SnSi<sub>2</sub>CGe<sub>2</sub> in Imm2
functional: PET-MAD-S 1.6 (machine-learned potential)
ΔH<sub>f</sub>: 0.3 eV per atom

Be<sub>2</sub>RbF<sub>5</sub> in C2, sheared by +4.5% between the [001] and [010] axes
functional: GGA-PBEsol
remark: without LO-TO splitting
top zone-centre optical mode: 951 cm⁻¹

L12 tantalum trialuminide
functional: r²SCAN
intrinsic resistivity at 300 K: 18 μΩ·cm
experiment: TaAl3 (I4/mmm): resistivity = 141.9 μΩ cm

InRu<sub>2</sub>Y<sub>3</sub> in P4/mmm, (110) biaxial strain, ε<sub>∥</sub> = +2%, ε<sub>⊥</sub> = 0
functional: PBEsol+DMFT
max. long-lived d moment (PM state): 0.054 μB
largest unscreened (instantaneous) d-shell local moment: 1.464 μB
effective mass enhancement: 1.086

In<sub>5</sub>PAs<sub>4</sub> in I-4m2
functional: GGA-PBEsol
elastic modulus C<sub>44</sub>: 36.37 GPa
Poisson's ratio ν<sub>H</sub> in the Hill approximation: 0.295
empirically predicted hardness H<sub>V</sub>: 4.132 GPa
polycrystalline longitudinal sound velocity: 4.160 km/s
transverse elastic wave velocity in the polycrystal: 2.243 km/s
Θ<sub>D</sub> (elastic): 246.6 K

Nb<sub>3</sub>B<sub>2</sub> in P4/mbm
functional: r2SCAN+D3(BJ)+SOC
V/N: 13 Å3/atom

cesium dititanate (Cs<sub>2</sub>Ti<sub>2</sub>O<sub>5</sub>) in C2/m
functional: SevenNet-0 (machine-learned potential)
V/N: 19 Å3/atom

Al<sub>3</sub>AgNi<sub>2</sub> in P4/mmm
functional: PBEsol+DMFT
max. long-lived d moment (PM state): 0.021 μB
largest unscreened (instantaneous) d-shell local moment: 0.923 μB
effective mass enhancement: 1.099

paramontroseite VO2 in Pnma, -2% biaxial strain in the (001) plane
functional: HISS
remark: doubtful
calculated band gap E<sub>g</sub>: 2.4 eV
experiment: unstrained VO2 (monoclinic M1, P21/c): optical gap = 0.6 eV

GaYCO in R-3m, [1-100] axis strained by -4.5%, remaining dimensions unchanged
functional: GGA-PBEsol
static dielectric constant ε<sub>0</sub>: 19

Sn<sub>2</sub>GaCuO<sub>6</sub> in R3
functional: BEEF-vdW
ΔH<sub>f</sub>: -1.4 eV per atom

Au<sub>5</sub>Ta in C2/m
functional: HSE
calculated band gap E<sub>g</sub>: 0.0 eV

Ga2O3 in Pbcn, +1% uniaxial strain along [001]
functional: GGA-PBEsol
calculated band gap E<sub>g</sub>: 2.4 eV
experiment: unstrained Ga2O3 (β, C2/m): band gap = 4.8 eV (298 K)

Ag<sub>4</sub>CaP<sub>2</sub> in Cmmm
functional: SOGGA
V/N: 17 Å3/atom

IrAuO<sub>2</sub> in P6<sub>3</sub>/mmc
functional: LDA
calculated minimum vertical band gap: 1.128 eV

Eu2AgMg in Amm2
functional: SevenNet-l3i5 (machine-learned potential)
remark: doubtful: it relaxed to a cell whose proportions differ from the given one's by over 8%
ΔH<sub>f</sub>: -0.2 eV per atom